According to GGA-PBEsol, the (110) surface of cubic BaF2 in Fm-3m (8.7 Å film) has an ionization potential of 6.5 eV. At the WC level, MnFeCo2Ni4 intermetallic in P4/mmm shows a D(E) averaged from about 0.4 eV below to about 0.4 eV above E_F of 1.099 states/eV per atom, a degree of spin polarisation around E_F of -19.02 % and a maximum local spin moment of 2.958 μB. According to GGA-PBEsol, the (11-20) surface of Ti4CuGaN2 in P-6m2 (4.4 Å film) has an E_vac − E_F of 3.5 eV. At the GGA-PBEsol level, an I-for-Te substitution (I_Te) (4-fold site) in V4AgTe8 (vanadium silver telluride) in I-4m2 (site fraction 1/16) shows an energy of substitution of -0.2 eV.